First-principles data

Q: What does r2SCAN+rVV10 give for Rb3Sc2PaTe6 in C2/m?
A: The Pa 5f-band center vs. EF (occupied states) is -1.03 eV, the occupation n_5s per Te atom is 1.7, the Te 5s-band center vs. EF (occupied states) is -11.71 eV, the occupation n_5p per Te atom is 4.8 and the Te 5p-band center vs. EF (occupied states) is -3.36 eV.

Task: estimate the r2SCAN+rVV10 result for K3SrCe2S6 in C2/m.
Answer: S 3p-band center vs. EF (occupied states) -2.27 eV

Q: What does r2SCAN+rVV10 give for La8Ge3PTe4 in R-3m?
A: The Ge 4p-band center vs. EF (occupied states) is -1.17 eV, the occupation n_3p per P atom is 3.9, the P 3p-band center vs. EF (occupied states) is -2.36 eV, the occupation n_5s per Te atom is 1.6, the Te 5s-band center vs. EF (occupied states) is -11.60 eV and the occupation n_5p per Te atom is 4.5.

Task: estimate the r2SCAN+rVV10 result for La8AsP3Te4 in R-3m.
Answer: Te 5p-band center vs. EF (occupied states) -3.51 eV

Q: What does r2SCAN give for Y3GeSe2 in Immm?
A: The Se 4p-band center vs. EF (occupied states) is -4.83 eV.

Task: estimate the r2SCAN+rVV10 result for ThAsTe in P4/nmm.
Answer: As 4p-band center vs. EF (occupied states) -3.06 eV, occupation n_5s per Te atom 1.7, Te 5s-band center vs. EF (occupied states) -11.76 eV, occupation n_5p per Te atom 4.3 and Te 5p-band center vs. EF (occupied states) -3.45 eV

Q: What does r2SCAN give for EuZnPH in P63mc?
A: The P 3p-band center vs. EF (occupied states) is -3.30 eV, the occupation n_1s per H atom is 1.3 and the H 1s-band center vs. EF (occupied states) is -5.36 eV.

Q: What does r2SCAN+rVV10 give for Ag3AsSe4 in I-42m?
A: The Se 4p-band center vs. EF (occupied states) is -3.10 eV.

Q: What does r2SCAN give for TiVSi2As2 in P4mm?
A: The As 4s-band center vs. EF (occupied states) is -11.02 eV, the occupation n_4p per As atom is 3.5 and the As 4p-band center vs. EF (occupied states) is -3.39 eV.

Q: What does r2SCAN+rVV10 give for La6SnGe2Te3 in C2/m?
A: The Te 5s-band center vs. EF (occupied states) is -11.29 eV, the occupation n_5p per Te atom is 4.5 and the Te 5p-band center vs. EF (occupied states) is -3.03 eV.

Q: What does r2SCAN give for Y4SiAsSe2 in P2/m?
A: The As 4p-band center vs. EF (occupied states) is -3.12 eV, the occupation n_4p per Se atom is 4.7 and the Se 4p-band center vs. EF (occupied states) is -4.61 eV.

Q: What does r2SCAN give for ScZrCSe in P63mc?
A: The Se 4p-band center vs. EF (occupied states) is -4.28 eV.

Q: What does r2SCAN+rVV10 give for AcCuSb2 in P4/nmm?
A: The Sb 5s-band center vs. EF (occupied states) is -9.32 eV, the occupation n_5p per Sb atom is 3.6 and the Sb 5p-band center vs. EF (occupied states) is -2.71 eV.

Q: What does r2SCAN+rVV10 give for Th7Te12 in P-6?
A: The Te 5p-band center vs. EF (occupied states) is -3.72 eV.

Q: What does r2SCAN+rVV10 give for Sn2Te3 in Pnma?
A: The Te 5p-band center vs. EF (occupied states) is -2.72 eV.

Q: What does r2SCAN+rVV10 give for tsumoite (bismuth monotelluride)?
A: The Te 5p-band center vs. EF (occupied states) is -3.00 eV.